Simulation summary

AlN(10-10) with adsorbed NH2 (one per top Al) and H (one per top N), reaction N-AlEt2* + H → N-AlEt* + C2H6 (ligand's removal by a hydrogen atom; following N-H* + AlEt3 → N-AlEt2* + C2H6; the grafted Al is bonded to one N and one NH2 of the surface), surface supercell of 0.93 nm² | rev-vdW-DF2//r2SCAN+rVV10 (remark: not checked against measurements) | E_ads before reaction (negative = bound) -0.20 eV | reaction energy ΔE, separated reactants → separated products -1.53 eV | reaction energy to the adsorbed product state, referenced to the separated reactants, before desorption -1.75 eV | desorption energy of the volatile product 0.22 eV
gas-phase reaction MoO2Br2 + Si(OH)(OSiH3)3 → MoO(OSi(OSiH3)3)(OH)Br2, second reactant: a molecular model of a lone silanol; surface modeled: silica | ωB97X-D3(BJ) | H···O separation in the product after cleavage of this bond 4.09 Å | MBO of the broken H–O bond in the product 0.00 | distance between the newly bonded Mo and O atoms in the product 1.83 Å | MBO(Mo–O) for the new bond in the product 0.99 | distance between the newly bonded H and O atoms in the product 0.96 Å | MBO(H–O) for the new bond in the product 0.93
gaseous Ru(acac)2(CO)2, name: bis(acetylacetonato)dicarbonylruthenium | ωB97X-D3(BJ) | energy of zero-point vibrations 6.710 eV
polar o-Hf0.5Zr0.5O2 with 6.25% of the cations replaced by Sc and 1.56% of the O sites left vacant as compensation, (001) epitaxial film, +1% biaxial strain, alloy modeled by one Hf15Zr15Sc2O63 SQS | r2SCAN+rVV10 | effective coordination number of O 3.4 | average bond length of O 2.142 Å
the gas-phase dissociative electron attachment e⁻ + SiMe2(vinyl) → SiMe(vinyl)⁻ + CH3 | B2GP-PLYP-D3(BJ)//ωB97X-D3(BJ) (remark: not checked against measurements) | 0 K thermochemical threshold energy 1.92 eV
a-MoO3 surface (4.1 OH nm⁻²) representing the native oxide of molybdenum, MoOCl4 adsorbed, supercell area of 1.46 nm² | r2SCAN+rVV10 (remark: one patch of a glass that a learned potential made) | change in the surface-normal dipole moment per cell on adsorption, positive if its positive end is on the vacuum side -0.11 e Å | ZPE correction to the adsorption energy 0.02 eV | ΔS_ads (harmonic, 250 °C, 1 bar) -175 J/(mol K)
the reaction Pt(MeCp)(CH3)2* → Pt(MeCp)(CH3)* + CH3* on Si-terminated PtSi(011) (axes b < a < c) | rev-vdW-DF2 (remark: this method puts whole depositions too far uphill) | ΔE_rxn (species adsorbed separately) -1.16 eV
gas-phase reaction BCl2(NHEt) → BHCl2 + HN=CHMe | transition-state theory on ωB97M-V//PBE0-D3(BJ) (remark: not checked against measurements) | log10[k∞(200 °C)/s⁻¹] -13.9 | log10[k∞(300 °C)/s⁻¹] -9.2 | log10[k∞(400 °C)/s⁻¹] -5.9